DFT results

When an O vacancy near the interface of SiO2 on the polar faces of GaN (1.4 Å into the amorphous SiO2 from interface 2, the N face, (000-1), of GaN against SiO2) is calculated with TASK (remark: one site in one model; shallow levels aren't counted; includes a wider rearrangement of the stack), the stable charge with the Fermi level at the VBM of GaN is 2 e and the stable charge with the Fermi level at the CBM of GaN is 0.00 e.